* a-Al2O3 (7.2 OH/nm²), surface Al atom (bonded to 4 O, and to F of the adsorbate; 1.5 Å below the adsorbate-free surface's top heavy atom) beside reacted SF4 (split into F2OS (with O from the slab, with no bond to the surface), HF (with H from the slab, with no bond to the surface) and F (on Al)), coverage 0.90 × 10¹⁴ cm⁻²: r2SCAN on r2SCAN+rVV10 geometries (remark: one small patch, and a learned potential made the glass; the surface is metastable, as it has a lower form; other products may be lower) Bader effective charge of aluminum in the ground state 2.51 e, final-state Bader charge of Al, including the core-hole charge 2.98 e